Cs₃YAs₂O₆ (P3̄m1, No. 164)
functional: PBE0
electronic band gap at the PBE0 level: 4.98 eV

CsRhP (P4/nmm, No. 129)
functional: vdW-DF3-opt2
heat of formation: -0.7 eV/atom

CdCl₂ (I4₁/amd, No. 141)
functional: r²SCAN+D4
minimum VB1–VB2 splitting over states near the VBM: 0.00 eV
smallest principal effective mass of holes: 2.44 m0
hole effective mass in the heaviest direction: 6.53 m0
energy separation between the highest and second-highest valence bands at the VBM k-point: 0.00 eV

ordered Cd₀.₆Zn₀.₄S (C2, No. 5)
functional: hybrid DFT (HSE06)
calculated smallest valence-to-conduction band separation at the same k-point: 2.52 eV

Sn in Al14Ga34N48 at +2% strain
functional: HSE (32% exact exchange) with Kumagai-Oba charge correction
(+/−) CTL depth: -0.287 eV
U_eff: 0.649 eV

Cu2O, doped with 10^18 cm⁻³ N, grown at 880 °C with anion share 0.4
functional: VASP (PBEsol with hybrid band edges)
log10 of the compensating charge density in e/cm³: 19.02

Ca₂(BF₄)F₃ (C2/m, No. 12)
functional: r²SCAN+rVV10
heat of formation: -3.8 eV/atom

NpSn₃ (Pm3̄m, No. 221)
functional: DFT (r2SCAN)
density ρ: 9.60 g/cc
energy of cohesion: 3.88 eV/atom
density of states at the Fermi level: 0.598 per eV per atom